compound	system	method	remark	result
a-Ta<sub>2</sub>O<sub>5</sub> (4.7 OH nm⁻²) holding the O-Ru(C<sub>5</sub>H<sub>5</sub>)(CO)<sub>2</sub>* left by the reaction of dicarbonyl(cyclopentadienyl)ethylruthenium with O-H*, which releases C<sub>2</sub>H<sub>6</sub>	reaction Ru(C5H5)(CO)2* + H2 → RuH(C5H5)(CO)2* + H* (with that H on an atom that held the fragment, and then RuC7H6O2 leaves to the gas), 1.27 nm² surface unit cell, gas-phase pressure of 10 Pa	transition-state theory on r²SCAN+rVV10	not checked against measurements; one patch of a glass that a learned potential made; the slab has a lower form	Arrhenius activation energy of the reaction from the adsorbed state at 250 °C 1.28 eV; log10 of the forward prefactor in s⁻¹ at 250 °C, with the adsorbed state as the initial state 11.6; decadic logarithm of the rate coefficient in s⁻¹ for reaction out of the adsorbed state at 250 °C -0.8; decadic logarithm of the reverse reaction rate constant, k in s⁻¹, at 250 °C -1.9; −k<sub>B</sub> d ln k<sub>des</sub>/d(1/T) of the gaseous product at 250 °C 0.93 eV; log10 of the pre-exponential of the product desorption step in s⁻¹ at 250 °C 18.7
clean TiN(100) surface	reaction AlH3(NMe3) → AlH3* + NMe3* (AlH3(NMe3) = trihydrido(trimethylamine)aluminium) at a full inhibitor layer of aniline (bound by aniline → C6H6N* + ½ H2; 4.5 per nm²), 1.78 nm² periodic slab model	rev-vdW-DF2//r²SCAN+rVV10	not checked against measurements; a higher saddle may lie on the way; from a constrained structure, not a true saddle; the inhibitors move aside, over an unknown barrier	saddle-point energy relative to the isolated reactants 2.33 eV; change in transition-state energy due to the inhibitor (inhibited − uninhibited, most favorable site on each) 3.63 eV
model of the native oxide film on cobalt, wurtzite CoO(0001) with bridging OH at a surface density of 5.7 nm⁻²	reaction [C4H9O3P]* + HfCl4 → Cl* + [C4H9O3P]HfCl3* at a full inhibitor layer of butylphosphonic acid (bound by BuPO3H2 → PC4H10O3* + H*; 2.8 per nm²), less one molecule per cell,, 1.40 nm² surface unit cell, gas-phase pressure of 10 Pa	transition-state theory on rev-vdW-DF2//r²SCAN+rVV10	not checked against measurements; from a constrained structure, not a true saddle; this method nearly closes the oxide's gap; with estimated vibrations	decadic logarithm of the rate coefficient in s⁻¹ for reaction out of the adsorbed state at 250 °C 2.2
clean (0001) surface of cobalt	reaction [C5H7O2]* + CoCp(CO)2 → [C5H7O2]Co(C5H5)(CO)* + CO (CoCp(CO)2 = dicarbonyl(cyclopentadienyl)cobalt) at a full inhibitor layer of acetylacetone (enol) (bound by Hacac → C5H7O2* + ½ H2; 2.7 per nm²), 1.47 nm² periodic slab model	rev-vdW-DF2//r²SCAN+rVV10	not checked against measurements	energy of the adsorbed products relative to the separated reactants 1.62 eV; ΔE, separated reactants → separated products 1.70 eV
Si(110) surface with each topmost Si atom capped by one hydrogen atom	reaction Si-H* + MoOCl4 → Si-(MoOCl4·H)*, 1.25 nm² surface unit cell, gas-phase pressure of 10 Pa	transition-state theory on HSE06-D3(BJ)//r²SCAN+rVV10	r2SCAN+rVV10 missed its lab check on sticking probabilities; an electron probably moves on adsorption; its electronic state is in doubt; the path was followed in a higher electronic state; with estimated vibrations	decadic logarithm of the rate coefficient in s⁻¹ for reaction out of the adsorbed state at 250 °C 4.7
W(110), with half a layer of O in threefold hollows (2×1)	reaction Ru(tmm)(CO)3 → Ru(CO)3* + tmm* (Ru(tmm)(CO)3 = tricarbonyl(trimethylenemethane)ruthenium), 1.13 nm² cell	RPBE//r²SCAN+rVV10	r2SCAN+rVV10 missed its lab check on barriers; a structure isn't fully relaxed; the saddle covers only part of the step; the saddle may be that of another motion	saddle-point energy relative to the isolated reactants 2.16 eV
clean (0001) surface of ruthenium	reaction Ru(EtCp)2 → C14H17Ru* + H* (by C-H scission; Ru(EtCp)2 = bis(ethylcyclopentadienyl)ruthenium) at a full inhibitor layer of FC6H4NH2 (bound by FC6H4NH2 → C6H5NF* + ½ H2; 2.5 per nm²), less one molecule per cell,, 1.57 nm² periodic slab model	r²SCAN+rVV10	not checked against measurements	saddle-point energy relative to the isolated reactants -0.45 eV; activation barrier from the adsorbed state 0.65 eV; change in transition-state energy due to the inhibitor (inhibited − uninhibited, most favorable site on each) 1.84 eV; energy of the adsorbed products relative to the separated reactants -1.17 eV
α-cristobalite SiO<sub>2</sub>(101) surface with 4.9 NH<sub>2</sub> groups per nm²	reaction N-H* + HfCp(NMe2)3 → N-Hf(C5H5)(NMe2)2* + HNMe2 (HfCp(NMe2)3 = (cyclopentadienyl)tris(dimethylamido)hafnium), 1.63 nm² surface unit cell, gas-phase pressure of 10 Pa	transition-state theory on HSE06-D3(BJ)//r²SCAN+rVV10	r2SCAN+rVV10 missed its lab check on sticking probabilities; the slab has a lower form; the surface is metastable, as it has a lower form	log10 of the site-normalized net reaction rate in s⁻¹ at 150 °C, with competing channels neglected 0.3; log10 of the site-normalized net reaction rate in s⁻¹ at 250 °C, with competing channels neglected -0.6; log10 of the site-normalized net reaction rate in s⁻¹ at 350 °C, with competing channels neglected -1.1; log10 of the site-normalized net reaction rate in s⁻¹ at 450 °C, with competing channels neglected -1.5
amorphous HfO<sub>2</sub> with 6.7 OH/nm²	reaction O-[C3H9Si]* + GaMe3 → O-GaMe2* + [C3H9Si]Me (GaMe3 = trimethylgallium) at a full inhibitor layer of (dimethylamino)trimethylsilane (bound by SiMe3(NMe2) + H* → SiC3H9* + C2H7N; 2.5 per nm²), less one molecule per cell,, 1.19 nm² surface unit cell, gas-phase pressure of 10 Pa	transition-state theory on r²SCAN+rVV10	not checked against measurements; one patch of a glass that a learned potential made; with estimated vibrations	log10 of the forward prefactor in s⁻¹ at 250 °C, with the adsorbed state as the initial state 13.1; decadic logarithm of the rate coefficient in s⁻¹ for reaction out of the adsorbed state at 250 °C -9.6
clean (111) surface of copper	reaction [C6H6N]* + Ta(NtBu)(NMe2)3 → NMe2* + [C6H6N]Ta(NtBu)(NMe2)2 (Ta(NtBu)(NMe2)3 = (tert-butylimido)tris(dimethylamido)tantalum) at a full inhibitor layer of aniline (bound by aniline → C6H6N* + ½ H2; 5.4 per nm²), 1.48 nm² periodic slab model	r²SCAN+rVV10	not checked against measurements; a surface atom is drawn up, over an unknown barrier	energy of the adsorbed products relative to the separated reactants 0.94 eV; ΔE, separated reactants → separated products 2.22 eV
disordered RuO<sub>2</sub> layer on Ru(0001), with 3.8 OH per nm² (a model of ruthenium's native oxide)	reaction O-H* + Ru(EtCp)2 → O-Ru(EtCp)* + EtCpH (Ru(EtCp)2 = bis(ethylcyclopentadienyl)ruthenium) at a full inhibitor layer of butanethiol (bound by BuSH + OH* → C4H9S* + H2O; 3.8 per nm²), less one molecule per cell,, 1.57 nm² surface unit cell, gas-phase pressure of 10 Pa	transition-state theory on rev-vdW-DF2//r²SCAN+rVV10	not checked against measurements; a spectator ligand has slipped on or left its metal; an unconfirmed saddle; its electronic state is in doubt; one patch of a glass that a learned potential made; the reference layer relaxed to a lower form; with estimated vibrations	log10 of the site-normalized net reaction rate in s⁻¹ at 150 °C, with competing channels neglected -35.4; log10 of the site-normalized net reaction rate in s⁻¹ at 250 °C, with competing channels neglected -29.0; log10 of the site-normalized net reaction rate in s⁻¹ at 350 °C, with competing channels neglected -24.6
amorphous WO3 with 4.1 OH per nm² (a model of tungsten's native oxide), carrying the product of O-H* + Ru(dmpd)2 → O-Ru(dmpd)* + Hdmpd	reaction Ru(dmpd)* + H2 → RuH* + Hdmpd, 1.46 nm² surface unit cell, gas-phase pressure of 10 Pa	transition-state theory on HSE06-D3(BJ)//r²SCAN+rVV10	not checked against measurements; one patch of a glass that a learned potential made; the precursor's own reaction is doubtful	Arrhenius activation energy of the reaction from the adsorbed state at 250 °C 0.38 eV; decadic logarithm of the rate coefficient in s⁻¹ for reaction out of the adsorbed state at 250 °C 9.1; decadic logarithm of the reverse reaction rate constant, k in s⁻¹, at 250 °C 11.6; lg(r<sub>f</sub> / s⁻¹) per site, reverse reaction excluded, T = 250 °C 3.3
bare Mo(110)	reaction [C4H9S]* + Al(iBu)3 → iBu* + [C4H9S]Al(iBu)2 (Al(iBu)3 = triisobutylaluminium) at a full inhibitor layer of butanethiol (bound by BuSH → C4H9S* + ½ H2; 5.9 per nm²), less one molecule per cell,, 1.54 nm² cell, gas at 10 Pa	transition-state theory on optB88-vdW//r²SCAN+rVV10	not checked against measurements; a structure isn't fully relaxed; from a constrained structure, not a true saddle; the final products' energy is unknown; with estimated vibrations	log10 of the site-normalized net reaction rate in s⁻¹ at 150 °C, with competing channels neglected -44.8; log10 of the site-normalized net reaction rate in s⁻¹ at 250 °C, with competing channels neglected -37.0; log10 of the site-normalized net reaction rate in s⁻¹ at 350 °C, with competing channels neglected -31.6
hydroxylated hexagonal La2O3(0001), with 10.0 OH per nm²	reaction MoO2Cl2 → MoO2Cl* + Cl* at a full inhibitor layer of butanethiol (bound by BuSH + OH* → C4H9S* + H2O; 5.8 per nm²), less one molecule per cell,, 1.20 nm² cell, gas at 10 Pa	transition-state theory on r²SCAN+rVV10	not checked against measurements; from a constrained structure, not a true saddle; in the adsorbed product the ligand only bridges to the surface; the product can fall back, so it assumes a further step that takes 1 s; the slab has a lower form; the surface has many forms, and lower ones may exist; the top may be a constrained point on the way into the layer; the top of the way in, as none of the reaction's own was located; with estimated vibrations	log10 of the site-normalized net reaction rate in s⁻¹ at 250 °C, with competing channels neglected -8.4; log10 of the site-normalized net reaction rate in s⁻¹ at 400 °C, with competing channels neglected -9.8; log10 of the site-normalized net reaction rate in s⁻¹ at 550 °C, with competing channels neglected -10.6
amorphous Al<sub>2</sub>O<sub>3</sub> with 7.2 OH/nm²	reaction O-H* + MoO2Cl2 → O-MoO2Cl* + HCl at a full inhibitor layer of octylphosphonic acid (bound by OctPO3H2 → OctPO3H2*; 4.5 per nm²), less one molecule per cell,, 1.11 nm² surface unit cell, gas-phase pressure of 10 Pa	transition-state theory on rev-vdW-DF2//r²SCAN+rVV10	not checked against measurements; from a constrained structure, not a true saddle; one patch of a glass that a learned potential made; the reference layer relaxed to a lower form; the slab has a lower form; the top may be a constrained point on the way into the layer; with estimated vibrations	log10 of the site-normalized net reaction rate in s⁻¹ at 250 °C, with competing channels neglected -5.7; log10 of the site-normalized net reaction rate in s⁻¹ at 400 °C, with competing channels neglected -4.6; log10 of the site-normalized net reaction rate in s⁻¹ at 550 °C, with competing channels neglected -3.8
bare Cu(111) versus β-Si3N4(0001) with 6.0 Si-H and 6.0 NH per nm²	initial uptake of (cyclopentadienyl)tris(dimethylamido)hafnium with no inhibitor, at 10 Pa precursor	transition-state theory on optB88-vdW//r²SCAN+rVV10 (no better than guessing on published processes)	r2SCAN+rVV10 missed its lab check on sticking probabilities; first steps on ideal surfaces, not a film's selectivity; this approach missed its lab check on selectivity; uptake on Cu(111) may be too high	log10 of the uptake rate on Cu(111) over that on H-terminated Si<sub>3</sub>N<sub>4</sub> at 150 °C 19.0; log10 of the uptake rate on Cu(111) over that on H-terminated Si<sub>3</sub>N<sub>4</sub> at 250 °C 16.5; log10 of the uptake rate on Cu(111) over that on H-terminated Si<sub>3</sub>N<sub>4</sub> at 350 °C 14.4
F/NH-terminated amorphous Si<sub>3</sub>N<sub>4</sub> (4.3 F nm⁻², 4.3 NH nm⁻²)	reaction N-H* + Ru(PhEt)(Et-chd) → N-Ru(Et-chd)(PhEt·H)* (Ru(PhEt)(Et-chd) = (1-ethyl-1,4-cyclohexadiene)(ethylbenzene)ruthenium), 1.16 nm² surface unit cell, gas-phase pressure of 10 Pa	transition-state theory on ωB97M-V//r²SCAN+rVV10	r2SCAN+rVV10 missed its lab check on sticking probabilities; a higher saddle may lie on the way; a lower path may exist; crowded by its periodic images; its edge-sharing tetrahedra may be unusually reactive; one patch of a glass that a learned potential made; the slab has a lower form; with estimated vibrations	decadic logarithm of the rate coefficient in s⁻¹ for reaction out of the adsorbed state at 250 °C -12.5
amorphous MoO3 with 4.1 OH per nm² (a model of molybdenum's native oxide)	reaction O-H* + Ru(EtCp)2 → O-Ru(EtCp)* + EtCpH (Ru(EtCp)2 = bis(ethylcyclopentadienyl)ruthenium) at a full inhibitor layer of bis(dimethylamino)dimethylsilane (bound by SiMe2(NMe2)2 + H* → SiC4H12N* + C2H7N; 2.0 per nm²), less one molecule per cell,, 1.46 nm² cell, gas at 10 Pa	transition-state theory on optB88-vdW//r²SCAN+rVV10	not checked against measurements; from a constrained structure, not a true saddle; one patch of a glass that a learned potential made; the adsorbed precursor is ionized, so this holds only at about one per cell; with estimated vibrations	log10 of the site-normalized net reaction rate in s⁻¹ at 150 °C, with competing channels neglected -8.6; log10 of the site-normalized net reaction rate in s⁻¹ at 250 °C, with competing channels neglected -6.9; log10 of the site-normalized net reaction rate in s⁻¹ at 350 °C, with competing channels neglected -5.9